Computed values

| formula | space group | method | shear modulus G [GPa] | Young's modulus [GPa] | lateral contraction ratio ν | density [g/cm^3] | bulk modulus B [GPa] | A<sub>U</sub> |
|---|---|---|---|---|---|---|---|---|
| tetragonal Ni-Zn-Al compound Ni<sub>12</sub>Zn<sub>3</sub>Al | P4/mmm | DFT-r2SCAN | 83.3 | 219 | 0.31 | 8.75 | 195 | 1.7 |
| tetragonal Fe-Ni-Al compound Fe<sub>3</sub>Ni<sub>4</sub>Al | I4/mmm | DFT-r2SCAN | 84.6 | 220 | 0.30 | 7.82 | 185 | 1.0 |
| tetragonal Hf-Mo-Pt compound Hf<sub>2</sub>MoPt | P4/mmm | DFT-r2SCAN | 66.4 | 178 | 0.34 | 14.9 | 184 | 0.17 |
| triclinic Ga<sub>3</sub>N<sub>3</sub>OZn | P1 | DFT-r2SCAN | 91.4 | 235 | 0.28 | 6.00 | 180 | 0.14 |
| Y2PtAs2 | P63mc | DFT-r2SCAN | 44.6 | 116 | 0.31 | 7.82 | 95.8 | 0.26 |
| tetragonal Ta-Pd-Ag compound TaPd<sub>5</sub>Ag<sub>2</sub> | I4/mmm | DFT-r2SCAN | 59.3 | 159 | 0.34 | 12.3 | 165 | 0.39 |
| monoclinic C<sub>14</sub>H<sub>13</sub>PS | P2<sub>1</sub> | r²SCAN+rVV10 | 5.0 | 12.9 | 0.29 | 1.38 | 10.3 | 0.81 |
| Ba6RhPt2 | Pnnm | DFT-r2SCAN | 9.1 | 23.9 | 0.31 | 5.62 | 20.2 | 0.26 |